As measured, undoped GaP (phase not stated) has a band gap of 2.26 eV (near room temperature). When a neutral H interstitial in GaP in R-3m (28-atom cell) is calculated with LDA, the theoretical largest energy gap near the Fermi level is 0.890 eV and the theoretical energy separation between the highest filled and lowest empty states is 0.000 eV.
When trigonal RhRu₂ in P3̄m1, trigonal is calculated with PW91, the density of electronic states g(E) within roughly 0.2 eV on either side of the Fermi level is 1.061 states/eV per atom and the average electron speed at the Fermi level is 5.192 10⁵ m/s.